Calculated properties

crystal; symmetry; system; theory; remark; result
PtNiSi2; Pmc21; -; r2SCAN+SOC; -; mean atomic volume 13.4 Å^3/atom
NaLiSrSiO4; I-4; -; hybrid DFT (HSE06); -; "density ρ 3.634 g/cm3; mean distance to the closest neighbouring atom 1.878 angstrom; lattice constant a 5.341 angstrom; unit-cell edge length c 6.717 angstrom; mean bond length at the Li site for 4-fold coordination 1.959 angstrom; mean bond length at the Na site for 4-fold coordination 2.253 angstrom"
Sn2Ge3Se2Te3; Cm; -; DFT-PBEsol; -; formation energy -0.20 eV/atom
Hf3W3Ge2Si; P-62m; -; DFT (r2SCAN); -; "density ρ 13.87 g/cm3; mean distance to the closest neighbouring atom 2.634 angstrom; lattice constant a 7.114 angstrom; unit-cell edge length c 3.444 angstrom; average of the 13 shortest interatomic distances from the Hf site 2.992 angstrom"
InAl3As2Sb2; R3m; +3% biaxial strain in the (0001) plane; mTASK; -; calculated VBM–CBM gap 1.36 eV
Ti4Ta4CrMo; P-1; -; PET-MAD-S 1.6 (machine-learned potential); -; softest optical mode frequency at q = 0 (negative if unstable) 82.55 cm^-1
Zr2AuAg; Pmmm; -; DFT-PBEsol; without LO-TO splitting; maximum zone-center phonon frequency (no LO-TO splitting) 199 cm^-1
YTiPt4Al2; P-6m2; -; hybrid DFT (HSE06); doubtful: it includes the strain energy of another functional's geometry; formation energy -1.21 eV/atom
titanite-type CaSi2O5; C2/c; -; DFT (r2SCAN); -; calculated smallest direct gap 6.055 eV
AgCuSc2Se4; I-42m; -; DFT (r2SCAN); -; static relative permittivity 9.9
MoTeS4; P2/m; +3% biaxial strain in the (100) plane, other dimensions held; hybrid DFT (HSE06); -; magnetization M 0.33 μ_B/atom
Cs3ScF6; I4/m; -; DFT (r2SCAN); -; static relative permittivity 8.7
BeCd4Se2Te3; Cm; -; AM05; doubtful: it includes the strain energy of another functional's geometry; formation energy -0.45 eV/atom
ordered SnS0.6Se0.4; R-3m; -; DFT-PBEsol; -; mean atomic volume 24.7 Å^3/atom
LuAuTe2; R-3m; on the lattice of ScAuTe2; hybrid DFT (HSE06); -; calculated VBM–CBM gap 1.23 eV
AgCuIn4; P4/mmm; -; hybrid DFT (HSE06); -; mean atomic volume 22.8 Å^3/atom
PbCdS2; P3m1; -; rVV10; -; mean atomic volume 26.3 Å^3/atom
ordered Cs0.5Li0.5H; R3m; -; PBEsol+D4; -; hole effective mass (harmonic mean over directions) 0.812 m₀
Y4Ge2BrCl3; Cm; -; rVV10; -; compression modulus 31 GPa
CdZn3Ge2O8; R-3m; on the lattice of CdZn3Sn2O8; LMBJ; -; calculated smallest direct gap 2.945 eV
LaAlGe; P-6m2; -; RPA@r2SCAN; doubtful: it includes the strain energy of another functional's geometry; formation energy -0.77 eV/atom
Nb2ReZn; P4/mmm; -; HSEsol; -; compression modulus 211 GPa
CaNi4AsP2; P4/mmm; -; MS-B86bl; -; mean atomic volume 13.9 Å^3/atom
Mo3Co2Ni; P-6m2; -; DFT (LDA); -; magnetization M 0.11 μ_B/atom